| Crystal | Space group | Case | Theory | Remark | Result |
|---|---|---|---|---|---|
| lanarkite-type Pb2O(SeO4) | - | n-type carriers | r²SCAN + SOC | - | highest power factor over relaxation time (300 K) 6.0 ×10¹⁰ W/(m K² s); highest power factor over relaxation time (600 K) 15 ×10¹⁰ W/(m K² s); highest power factor over relaxation time (900 K) 26 ×10¹⁰ W/(m K² s) |
| HgZn2Te3 | Cc | electrons | HSE06 + SOC | - | highest power factor over relaxation time (with a coefficient of at least 100 microvolt per K, 600 K) 3.1 ×10¹⁰ W/(m K² s) |
| CdBeTe2 | Pmn21 | holes | HSE06 + SOC | - | highest power factor over relaxation time (300 K) 4.6 ×10¹⁰ W/(m K² s); highest power factor over relaxation time (600 K) 14 ×10¹⁰ W/(m K² s); highest power factor over relaxation time (900 K) 24 ×10¹⁰ W/(m K² s) |
| perovskite YGaO3 | Pnma | electrons | HSE06 + SOC | - | highest power factor over relaxation time (300 K) 2.8 ×10¹⁰ W/(m K² s); highest power factor over relaxation time (600 K) 7.7 ×10¹⁰ W/(m K² s); highest power factor over relaxation time (900 K) 14 ×10¹⁰ W/(m K² s) |
| BaAg2ZrS4 | I222 | electrons | HSE06 + SOC | - | highest power factor over relaxation time (300 K) 7.0 ×10¹⁰ W/(m K² s); highest power factor over relaxation time (600 K) 19 ×10¹⁰ W/(m K² s); highest power factor over relaxation time (900 K) 29 ×10¹⁰ W/(m K² s) |
| triclinic KAlAs2O7 | P-1, #2 | valence-band holes | r²SCAN + SOC | The holes are so heavy that they may hop rather than move in bands, which the calculation assumes | highest power factor over relaxation time (300 K) 7.6 ×10¹⁰ W/(m K² s); highest power factor over relaxation time (600 K) 9.1 ×10¹⁰ W/(m K² s); highest power factor over relaxation time (900 K) 9.4 ×10¹⁰ W/(m K² s) |
| CuIn3Sb2Te2 | P-4m2 | holes | r²SCAN + SOC | The undoped crystal's own electrons and holes change the coefficient by 10 μV/K or more up to 10¹⁹ per cm³ at 300 K, up to 10¹⁹ at 600 K and up to 10²⁰ at 900 K, and the second set's often at heavier doping and lower temperature too. Those values, of which some even have their sign reversed, hang on the gap, and on giving electrons and holes the same relaxation time. r2SCAN usually makes a gap too narrow | highest power factor over relaxation time (300 K) 4.4 ×10¹⁰ W/(m K² s); highest power factor over relaxation time (600 K) 12 ×10¹⁰ W/(m K² s); highest power factor over relaxation time (900 K) 19 ×10¹⁰ W/(m K² s) |
| monoclinic BaAu2(SO4)4 | C2/m, #12 | valence-band holes | r²SCAN + SOC | The holes are so heavy that they may hop rather than move in bands, which the calculation assumes | highest power factor over relaxation time (300 K) 8.8 ×10¹⁰ W/(m K² s); highest power factor over relaxation time (600 K) 9.4 ×10¹⁰ W/(m K² s); highest power factor over relaxation time (900 K) 9.4 ×10¹⁰ W/(m K² s) |
| monoclinic BaB2S4 | Cc, #9 | valence-band holes | r²SCAN + SOC | - | highest power factor over relaxation time (300 K) 15 ×10¹⁰ W/(m K² s); highest power factor over relaxation time (600 K) 20 ×10¹⁰ W/(m K² s); highest power factor over relaxation time (900 K) 20 ×10¹⁰ W/(m K² s) |
| Ba3Si4P6 | P21/m | holes | r²SCAN + SOC | The undoped crystal's own electrons and holes change the coefficient by 10 μV/K or more up to 10¹⁹ per cm³ at 900 K, and the second set's often at heavier doping and lower temperature too. Those values hang on the gap, and on giving electrons and holes the same relaxation time. r2SCAN usually makes a gap too narrow. HSE06 gives these bands a gap of 1.08 eV | highest power factor over relaxation time (with a coefficient of at least 100 microvolt per K, 300 K) 3.3 ×10¹⁰ W/(m K² s) |
| orthorhombic Ca2ZnBi2 | Cmc21, #36 | n-type carriers | r²SCAN + SOC | The undoped crystal's own electrons and holes change the coefficient by 10 μV/K or more up to 10²⁰ per cm³ at 300 K, up to 10²⁰ at 600 K and up to 10²⁰ at 900 K, and the second set's often at heavier doping and lower temperature too. Those values hang on the overlap, and on giving electrons and holes the same relaxation time. r2SCAN can close a real gap. HSE06 gives these bands no gap | highest power factor over relaxation time (300 K) 3.4 ×10¹⁰ W/(m K² s); highest power factor over relaxation time (600 K) 11 ×10¹⁰ W/(m K² s); highest power factor over relaxation time (900 K) 21 ×10¹⁰ W/(m K² s) |
| HfRhBi | F-43m | electrons | r²SCAN + SOC | The undoped crystal's own electrons and holes change the coefficient by 10 μV/K or more up to 10¹⁸ per cm³ at 600 K and up to 10¹⁹ at 900 K, and the second set's often at heavier doping and lower temperature too. Those values hang on the gap, and on giving electrons and holes the same relaxation time. HSE06 gives these bands a gap of 0.76 eV | highest power factor over relaxation time (300 K) 14 ×10¹⁰ W/(m K² s); highest power factor over relaxation time (600 K) 47 ×10¹⁰ W/(m K² s); highest power factor over relaxation time (900 K) 75 ×10¹⁰ W/(m K² s) |
| cubic GaAl3Sb4 | P-43m, #215 | valence-band holes | r²SCAN + SOC | The undoped crystal's own electrons and holes change the coefficient by 10 μV/K or more up to 10¹⁸ per cm³ at 900 K, and the second set's often at heavier doping and lower temperature too. Those values hang on the gap, and on giving electrons and holes the same relaxation time. r2SCAN usually makes a gap too narrow. HSE06 gives these bands a gap of 0.90 eV | highest power factor over relaxation time (300 K) 5.2 ×10¹⁰ W/(m K² s); highest power factor over relaxation time (600 K) 16 ×10¹⁰ W/(m K² s); highest power factor over relaxation time (900 K) 36 ×10¹⁰ W/(m K² s) |
| monoclinic GaVO4 | C2/m, #12 | valence-band holes | r²SCAN + SOC | - | highest power factor over relaxation time (300 K) 18 ×10¹⁰ W/(m K² s); highest power factor over relaxation time (600 K) 33 ×10¹⁰ W/(m K² s); highest power factor over relaxation time (900 K) 43 ×10¹⁰ W/(m K² s) |
| Ca3P4 | Fdd2 | electrons | r²SCAN + SOC | The undoped crystal's own electrons and holes change the coefficient by 10 μV/K or more up to 10¹⁸ per cm³ at 900 K, and the second set's often at heavier doping and lower temperature too. Those values hang on the gap, and on giving electrons and holes the same relaxation time. r2SCAN usually makes a gap too narrow. HSE06 gives these bands a gap of 1.47 eV | highest power factor over relaxation time (300 K) 15 ×10¹⁰ W/(m K² s); highest power factor over relaxation time (600 K) 32 ×10¹⁰ W/(m K² s); highest power factor over relaxation time (900 K) 43 ×10¹⁰ W/(m K² s) |
| SrInF5 | C2/c | holes | r²SCAN + SOC | The holes are so heavy that they may hop rather than move in bands, which the calculation assumes | highest power factor over relaxation time (300 K) 8.8 ×10¹⁰ W/(m K² s); highest power factor over relaxation time (600 K) 9.6 ×10¹⁰ W/(m K² s); highest power factor over relaxation time (900 K) 8.8 ×10¹⁰ W/(m K² s) |
| trigonal CaAg2Te2 | P-3m1, #164 | valence-band holes | r²SCAN + SOC | - | highest power factor over relaxation time (with a coefficient of at least 100 microvolt per K, 300 K) 5.9 ×10¹⁰ W/(m K² s) |
| rhombohedral KTmS2 | R-3m, #166 | n-type carriers | r²SCAN + SOC | - | highest power factor over relaxation time (300 K) 13 ×10¹⁰ W/(m K² s); highest power factor over relaxation time (600 K) 35 ×10¹⁰ W/(m K² s); highest power factor over relaxation time (900 K) 63 ×10¹⁰ W/(m K² s) |
| K4CdBr6 | R-3c | electrons | r²SCAN + SOC | - | highest power factor over relaxation time (300 K) 2.7 ×10¹⁰ W/(m K² s); highest power factor over relaxation time (600 K) 6.9 ×10¹⁰ W/(m K² s); highest power factor over relaxation time (900 K) 11 ×10¹⁰ W/(m K² s) |
| RbLuSe2 | R-3m | electrons | HSE06 + SOC | - | highest power factor over relaxation time (300 K) 12 ×10¹⁰ W/(m K² s); highest power factor over relaxation time (600 K) 34 ×10¹⁰ W/(m K² s); highest power factor over relaxation time (900 K) 60 ×10¹⁰ W/(m K² s) |
| CuAu-ordered GaAlN2 | P-4m2, #115 | valence-band holes | HSE06 + SOC | - | highest power factor over relaxation time (300 K) 24 ×10¹⁰ W/(m K² s); highest power factor over relaxation time (600 K) 69 ×10¹⁰ W/(m K² s); highest power factor over relaxation time (900 K) 110 ×10¹⁰ W/(m K² s) |
| monoclinic Cd2P3I | C2/c, #15 | valence-band holes | r²SCAN + SOC | - | highest power factor over relaxation time (300 K) 10 ×10¹⁰ W/(m K² s); highest power factor over relaxation time (600 K) 27 ×10¹⁰ W/(m K² s); highest power factor over relaxation time (900 K) 38 ×10¹⁰ W/(m K² s) |
| anti-CdCl2-type Cs2O | - | valence-band holes | HSE06 + SOC | - | highest power factor over relaxation time (300 K) 18 ×10¹⁰ W/(m K² s); highest power factor over relaxation time (600 K) 30 ×10¹⁰ W/(m K² s); highest power factor over relaxation time (900 K) 34 ×10¹⁰ W/(m K² s) |
| arsenopyrite-type FeSbS | - | n-type carriers | r²SCAN + SOC | The undoped crystal's own electrons and holes change the coefficient by 10 μV/K or more up to 10¹⁸ per cm³ at 600 K and up to 10²⁰ at 900 K, and the second set's often at heavier doping and lower temperature too. Those values hang on the gap, and on giving electrons and holes the same relaxation time. r2SCAN usually makes a gap too narrow | highest power factor over relaxation time (300 K) 25 ×10¹⁰ W/(m K² s); highest power factor over relaxation time (600 K) 45 ×10¹⁰ W/(m K² s); highest power factor over relaxation time (900 K) 55 ×10¹⁰ W/(m K² s) |